Calculated properties

compound & system & theory & average distance between the defect B atom and 3 neighboring N atoms [Å] \\
\hline
GaN & pair made of substitutional boron on the gallium site and a nitrogen vacancy defect (B$_{Ga}$–Vac$_{N}$), trigonal C_3v center, charge q = +1 & RPBE at r2SCAN's lattice & 1.524 \\